{"formula": "a-InGaZnO4 (cooling rate 270 K/ps)", "case": "Ga atom (bonded to 4 O at 1.84 to 1.87 Å) (the higher in coupling of 2 such), defect-free, quenched sample 2", "xc": "LAK on r2SCAN geometries", "remark": "such values missed their lab check; a learned potential made the glass", "⁷¹Ga quadrupole coupling C_Q (eQV_zz/h) [MHz]": 8.3}